{"compound": "MgV2P2O10", "space_group": "C2/m", "method": "LDA+U", "remark": "doubtful", "computed widest DOS gap near the Fermi level EF [eV]": 1.974}
{"compound": "rhombohedral CaLa₂HfO₆", "space_group": "R3, #146", "system": "point defect Bi_Hf, 1 in 4", "method": "AM05", "remark": "doubtful: it includes the strain energy of another functional's geometry", "substitution energy E_sub [eV]": 8.20}
{"compound": "trigonal TaNb₂CN₂", "space_group": "P3m1, #156", "system": "neutral point defect V_C (site 1 of 2), 48-atom cell", "method": "r²SCAN-L", "density of states within about 0.4 eV of the Fermi energy [states/eV per atom]": 0.332}
{"compound": "trigonal K₂SiH₆", "system": "neutral point defect V_H, 54-atom cell", "method": "r2SCAN", "net spin magnetization integrated over the cell [Bohr magnetons]": 1, "highest spin magnetic moment among all atomic sites [Bohr magnetons]": 0.049}
{"compound": "hexagonal Ru₃Co", "space_group": "P6₃/mmc, #194", "system": "(0001)-oriented surface, 4.2 Å film", "method": "PBEsol+SOC", "computed band gap [eV]": 0.00}
{"compound": "TiVO4", "space_group": "P21/m", "system": "(010) surface, 11.0 Å film", "method": "PBEsol", "work function φ [eV]": 4.86}
{"compound": "cubic BaSrCoWO₆", "space_group": "F4̄3m, #216", "system": "neutral point defect V_Sr, 40-atom cell, from the pure elements", "method": "r2SCAN", "remark": "not the ground state; doubtful: the run may have ended in a false, metastable or unconverged electronic or spin state", "ΔEf [eV]": 5.68}
{"compound": "monoclinic Sc₅AsTe₅", "space_group": "C2/m, #12", "system": "(100)-oriented surface, 12.0 Å film", "method": "SOGGA", "work function φ [eV]": 3.94}
{"compound": "monoclinic KMgCuS₂", "space_group": "P2/c, #13", "system": "neutral point defect V_Cu, 40-atom cell", "method": "PBEsol", "remark": "doubtful: it relaxed to a cell whose proportions differ from the given one's by over 8%", "net spin magnetization integrated over the cell [Bohr magnetons]": 1, "highest spin magnetic moment among all atomic sites [Bohr magnetons]": 0.330}
{"compound": "rhombohedral SrMg₂Ag₉", "space_group": "R3̄m, #166", "system": "neutral point defect V_Sr, 48-atom cell, from the pure elements", "method": "rVV10", "remark": "doubtful: it includes the strain energy of another functional's geometry", "ΔEf [eV]": 2.36}
{"compound": "tetragonal UOS", "space_group": "P4/nmm, #129", "system": "point defect As_S, 1 in 8", "method": "HSE06", "remark": "doubtful: it includes the strain energy of another functional's geometry", "substitution energy E_sub [eV]": 3.21}
{"compound": "tetragonal MgScZr₂", "space_group": "P4mm, #99", "method": "PBEsol", "bulk modulus [GPa]": 68}
{"compound": "tetragonal TaPdZn₂", "space_group": "P4/mmm, #123", "method": "optB86b-vdW", "remark": "doubtful: it includes the strain energy of another functional's geometry", "enthalpy of formation [eV atom⁻¹]": -0.22}
{"compound": "monoclinic V₂SnPtS₇Te", "space_group": "Cm, #8", "method": "PBEsol", "enthalpy of formation [eV atom⁻¹]": -0.55}
{"compound": "tetragonal MgAgZn₂Se₄", "space_group": "I4̄2m, #121", "system": "point defect Au_Zn, 1 in 8", "method": "HSE06", "density of states within about 0.4 eV of the Fermi energy [states/eV per atom]": 0.443}
{"compound": "rhombohedral Co₂MoSi₃", "space_group": "R3m, #160", "method": "PBEsol", "C33 [GPa]": 379.4, "C44 [GPa]": 102.2, "ν (Hill average)": 0.278, "polycrystalline longitudinal sound velocity [km s⁻¹]": 7.519, "transverse acoustic velocity vT in polycrystalline form [km s⁻¹]": 4.167, "elastic Debye temperature θD [K]": 584.7}